Q: What does HSE06 on r2SCAN+rVV10 geometries give for Pca2₁ HfO2 with Mg on 3.12% and W on 3.12% of the cation sites (unstressed, one Hf30MgWO64 SQS, uniform polarization inversion, polar → tetragonal → reversed polar) (remark: not checked against measurements; the tetragonal structure is no minimum here, so the path may pass by others)?
A: The switching barrier is 67.9 meV per formula unit.

Q: What does DFT-r2SCAN give for wurtzite-structure GaN containing 2.08 at.% lithium and 4.17 at.% silicon relative to total cations (stress-free, single Ga45Si2LiN48 special quasirandom structure, lowest-barrier path found without constraints for polarization reversal in 48 formula units) (remark: not checked against measurements)?
A: The switching barrier is 109.5 meV per formula unit.

Task: estimate the DFT-PBEsol result for wurtzite AlN with Mg on 16.7% of the cation sites and Zr on 16.7% of the cation sites ((0001) film at +2% biaxial strain, one quasi-random Al32Mg8Zr8N48 cell, uniform polarization reversal through the layered hexagonal structure) (remark: not checked against measurements).
Answer: switching barrier 108.4 meV per formula unit, energy of the reversed state relative to the start, with the dopants left in place -6.3 meV per formula unit and spontaneous polarization (half the charge switched along c) 99.0 μC/cm²

Task: estimate the DFT-r2SCAN result for Eu-doped polar orthorhombic ZrO2 (Pca2₁) with Eu on 6.25% of cation sites and charge-compensating vacancies on 1.56% of O sites (0 GPa, one Zr30Eu2O63 quasirandom supercell, spatially uniform +P to −P switching, cross-plane oxygen motion through Pbcm) (remark: not checked against measurements).
Answer: switching barrier 156.2 meV per formula unit, energy of the reversed state relative to the start, with the dopants left in place 17.4 meV per formula unit and spontaneous polarization (half the charge switched along c) 68.8 μC/cm²

Task: estimate the DFT-r2SCAN result for polar orthorhombic (Pca21) Hf0.75Zr0.25O2 with Ti on 6.25% of the cation sites (stress-free, one quasi-random Hf23Zr7Ti2O64 cell, lowest unconstrained path found for polarization reversal in 32 formula units) (remark: not checked against measurements).
Answer: switching barrier 61.3 meV per formula unit

Task: estimate the r2SCAN+rVV10 result for Pca2₁ HfO2 with Al on 6.25% and Nb on 6.25% of the cation sites ((001) layer, 0% biaxial strain, one quasi-random Hf28Al2Nb2O64 structure, lowest polarization-inversion path found with no constraint on the path, 32 formula units) (remark: not checked against measurements).
Answer: switching barrier 42.4 meV per formula unit

Q: What does HSE06 on r2SCAN+rVV10 geometries give for Ce-substituted Pca2₁ ZrO2, 12.5% of cation sites (biaxially strained (-2%) (111) film, single Zr28Ce4O64 SQS, coherent polarization reversal through the tetragonal structure) (remark: not checked against measurements)?
A: The switching barrier is 19.9 meV per formula unit.

Q: What does r2SCAN+rVV10 give for wurtzite-structure AlN containing 16.7 at.% calcium and 16.7 at.% silicon relative to total cations ((0001) layer, -3% biaxial strain, one quasi-random Al32Ca8Si8N48 structure, lowest polarization-inversion path found with no constraint on the path, 48 formula units) (remark: not checked against measurements)?
A: The switching barrier is 70.8 meV per formula unit.

Task: estimate the DFT (LDA) result for wurtzite-structure GaN containing 12.5 at.% magnesium and 12.5 at.% germanium relative to total cations (zero stress, single Ga36Mg6Ge6N48 SQS, homogeneous polarization switching via the nonpolar h-BN-like phase) (remark: not checked against measurements).
Answer: switching barrier 403.8 meV per formula unit, energy of the reversed state relative to the start, with the dopants left in place -0.2 meV per formula unit and spontaneous polarization (half the charge switched along c) 134.8 μC/cm²

Q: What does DFT-r2SCAN give for Ga-doped polar orthorhombic ZrO2 (Pca2₁) with Ga on 6.25% of cation sites and charge-compensating vacancies on 1.56% of O sites ((001) layer, -1% biaxial strain, one quasi-random Zr30Ga2O63 structure, lowest polarization-inversion path found with no constraint on the path, 32 formula units) (remark: not checked against measurements)?
A: The switching barrier is 24.1 meV per formula unit.

Task: estimate the DFT-r2SCAN result for wurtzite-type Al0.75Sc0.25N containing Hf at 6.25% of cation sites and charge-balancing cation vacancies at 2.08% of cation sites ((0001)-oriented film at -1% epitaxial strain, biaxial, one Al32Sc12Hf3N48 special quasirandom structure, uniform switching through the hexagonal layered (h-BN-type) phase) (remark: not checked against measurements).
Answer: switching barrier 264.7 meV per formula unit, energy of the reversed state relative to the start, with the dopants left in place 9.1 meV per formula unit and spontaneous polarization (half the charge switched along c) 109.2 μC/cm²

Q: What does DFT-PBEsol give for polar orthorhombic (Pca21) HfO2 with Ba on 6.25% of the cation sites and Mo on 6.25% of the cation sites (stress-free, one quasi-random Hf28Ba2Mo2O64 cell, uniform polarization reversal with the polar and spacer layers swapping roles) (remark: not checked against measurements)?
A: The switching barrier is 23.4 meV per formula unit, the energy of the reversed state relative to the start, with the dopants left in place is -8.6 meV per formula unit and the spontaneous polarization (half the charge switched along c) is 50.7 μC/cm².

Task: estimate the r2SCAN+rVV10 result for Sr-doped polar orthorhombic Hf0.5Zr0.5O2 (Pca2₁) with Sr on 3.12% of cation sites and charge-compensating vacancies on 1.56% of O sites ((111) epitaxial film, biaxial strain of +3%, alloy modelled by one Zr16Hf15SrO63 SQS, spatially uniform switching where the spacer layers turn polar and the polar layers turn into spacers) (remark: not checked against measurements).
Answer: switching barrier 54.7 meV per formula unit, energy of the reversed state relative to the start, with the dopants left in place 7.3 meV per formula unit, spontaneous polarization (half the charge switched along c) 40.5 μC/cm² and spontaneous polarization (normal to the film) 22.8 μC/cm²

Q: What does DFT-r2SCAN give for wurtzite Al0.75Sc0.25N with Mg on 8.33% of the cation sites and Ti on 8.33% of the cation sites (stress-free, one quasi-random Al28Sc12Ti4Mg4N48 cell, lowest unconstrained path found for polarization reversal in 48 formula units) (remark: not checked against measurements)?
A: The switching barrier is 54.3 meV per formula unit.

Q: What does r2SCAN+rVV10 give for wurtzite-type Zn0.67Mg0.33O containing Ti at 4.17% of cation sites and charge-balancing cation vacancies at 4.17% of cation sites (zero stress, single Zn28Mg16Ti2O48 SQS, homogeneous polarization switching via the nonpolar h-BN-like phase) (remark: not checked against measurements)?
A: The switching barrier is 8.3 meV per formula unit, the energy of the reversed state relative to the start, with the dopants left in place is -7.4 meV per formula unit and the spontaneous polarization (half the charge switched along c) is 68.7 μC/cm².

Task: estimate the DFT-PBEsol result for O-deficient orthorhombic Pca2_1 Hf0.5Zr0.5O2 with uncompensated vacancies on 1.56% of the O sites (Hf16Zr16O63 SQS (one configuration), (111) film strained biaxially by +2%, collective polarization reversal, anions crossing the cation planes, Pbcm-mediated) (remark: not checked against measurements).
Answer: switching barrier 158.2 meV per formula unit, energy of the reversed state relative to the start, with the dopants left in place -2.9 meV per formula unit and spontaneous polarization (half the charge switched along c) 69.5 μC/cm²

Q: What does r2SCAN+rVV10 give for polar orthorhombic (Pca21) HfO2 with Sn on 6.25% of the cation sites ((111) film at 0% biaxial strain, one quasi-random Hf30Sn2O64 cell, uniform polarization reversal with oxygen crossing the cation planes, through Pbcm) (remark: not checked against measurements)?
A: The switching barrier is 169.6 meV per formula unit, the energy of the reversed state relative to the start, with the dopants left in place is 0.1 meV per formula unit, the spontaneous polarization (half the charge switched along c) is 69.6 μC/cm² and the spontaneous polarization (normal to the film) is 40.6 μC/cm².

Q: What does DFT (LDA) give for In-doped polar orthorhombic HfO2 (Pca2₁) with In on 6.25% of cation sites and charge-compensating vacancies on 1.56% of O sites ((111) layer, -2% biaxial strain, one quasi-random Hf30In2O63 structure, lowest polarization-inversion path found with no constraint on the path, 32 formula units) (remark: not checked against measurements)?
A: The switching barrier is 29.1 meV per formula unit.

Q: What does DFT (LDA) give for wurtzite-structure AlN containing 4.17 at.% beryllium and 4.17 at.% zirconium relative to total cations (stress-free, single Al44Be2Zr2N48 special quasirandom structure, lowest-barrier path found without constraints for polarization reversal in 48 formula units) (remark: not checked against measurements)?
A: The switching barrier is 83.2 meV per formula unit.

Task: estimate the DFT (LDA) result for wurtzite-type ZnO containing Y at 4.17% of cation sites and charge-balancing cation vacancies at 2.08% of cation sites (stress-free, single Zn45Y2O48 special quasirandom structure, lowest-barrier path found without constraints for polarization reversal in 48 formula units) (remark: not checked against measurements).
Answer: switching barrier 56.0 meV per formula unit

Task: estimate the DFT-r2SCAN result for Pca2₁ Hf0.5Zr0.5O2 with Si on 3.12% and Ce on 3.12% of the cation sites (zero external stress, one special quasi-random Hf15Zr15SiCeO64 cell, domain-wall-free switching with interchange of the spacer and polar layers) (remark: not checked against measurements; another path to the same state is lower).
Answer: switching barrier 56.2 meV per formula unit

Q: What does DFT-PBEsol give for the polar Pca2₁ phase of ZrO2 with 3.12 cat.% La and H on 1.56% of anion sites (stress-free, single Zr31LaO63H special quasirandom structure, lowest-barrier path found without constraints for polarization reversal in 32 formula units) (remark: not checked against measurements; its saddle is one of uniform reversal)?
A: The switching barrier is 40.4 meV per formula unit.

Task: estimate the r2SCAN+rVV10 result for Sr-doped polar orthorhombic Hf0.75Zr0.25O2 (Pca2₁) with Sr on 6.25% of cation sites and charge-compensating vacancies on 3.12% of O sites (zero external stress, one special quasi-random Hf23Zr7Sr2O62 cell, domain-wall-free switching with interchange of the spacer and polar layers) (remark: not checked against measurements; the band's highest image may be no saddle).
Answer: switching barrier 66.7 meV per formula unit

Q: What does DFT-PBEsol give for FE o-phase ZrO2 (Pca2_1) containing clusters of adjacent substitutional Al atoms (12.5% of cations) and compensating O vacancies (3.12% of O sites) (Zr28Al4O62 simulation cell under stress-free conditions, homogeneous 180° switching through the Pbcm structure with oxygen crossing the metal-atom planes) (remark: not checked against measurements)?
A: The switching barrier is 133.2 meV per formula unit, the energy of the reversed state relative to the start, with the dopants left in place is 7.8 meV per formula unit and the spontaneous polarization (half the charge switched along c) is 80.4 μC/cm².

Task: estimate the r2SCAN+rVV10 result for Pca2₁ Hf0.5Zr0.5O2 with Al on 12.5% and W on 6.25% of the cation sites (0 GPa, one Hf13Zr13Al4W2O64 quasirandom supercell, spatially uniform +P to −P switching, cross-plane oxygen motion through Pbcm) (remark: not checked against measurements).
Answer: switching barrier 159.3 meV per formula unit, energy of the reversed state relative to the start, with the dopants left in place 2.8 meV per formula unit and spontaneous polarization (half the charge switched along c) 82.4 μC/cm²

Task: estimate the DFT-r2SCAN result for the polar orthorhombic Pca21 phase of HfO2 with selenium on 1.56% of the anion sites (σ = 0, Hf32O63Se cell, lowest unconstrained +P → −P path found for 32 f.u.) (remark: not checked against measurements).
Answer: switching barrier 45.1 meV per formula unit

Q: What does r2SCAN+rVV10 give for wurtzite-structure Al0.67Sc0.33N containing 2.08 at.% zinc and 2.08 at.% silicon relative to total cations (stress-free, single Al30Sc16SiZnN48 special quasirandom structure, lowest-barrier path found without constraints for polarization reversal in 48 formula units) (remark: not checked against measurements)?
A: The switching barrier is 61.6 meV per formula unit.

Q: What does DFT-PBEsol give for polar orthorhombic ZrO2 (Pca2₁) with N on 3.12% of anion sites, charge-compensated by vacancies on 1.56% of O sites ((111) film at 0% biaxial strain, Zr32O61N2 cell, lowest unconstrained path found for polarization reversal in 32 formula units) (remark: not checked against measurements; its saddle is one of uniform reversal)?
A: The switching barrier is 30.5 meV per formula unit.

Task: estimate the DFT (LDA) result for the polar Pca2₁ phase of HfO2 with 12.5 cat.% Gd and F on 6.25% of anion sites (unstressed, one Hf28Gd4O60F4 SQS, uniform polarization inversion, polar → tetragonal → reversed polar) (remark: not checked against measurements).
Answer: switching barrier 75.4 meV per formula unit, energy of the reversed state relative to the start, with the dopants left in place 32.3 meV per formula unit and spontaneous polarization (half the charge switched along c) 49.9 μC/cm²

Task: estimate the DFT (LDA) result for polar orthorhombic (Pca21) ZrO2 with Y on 3.12% of the cation sites and H on 1.56% of the anion sites (stress-free, one quasi-random Zr31YO63H cell, uniform polarization reversal through the tetragonal structure) (remark: not checked against measurements).
Answer: switching barrier 36.4 meV per formula unit, energy of the reversed state relative to the start, with the dopants left in place 6.5 meV per formula unit and spontaneous polarization (half the charge switched along c) 54.1 μC/cm²

Task: estimate the r2SCAN+rVV10 result for w-ZnO:Ca with Ca at 16.7% of cation sites (stress-free, single Zn40Ca8O48 special quasirandom structure, lowest-barrier path found without constraints for polarization reversal in 48 formula units) (remark: not checked against measurements).
Answer: switching barrier 47.5 meV per formula unit

Q: What does DFT-PBEsol give for polar orthorhombic (Pca21) HfO2 with La on 3.12% of the cation sites and H on 1.56% of the anion sites (stress-free, one quasi-random Hf31LaO63H cell, uniform polarization reversal with the polar and spacer layers swapping roles) (remark: not checked against measurements; another path to the same state is lower)?
A: The switching barrier is 89.2 meV per formula unit.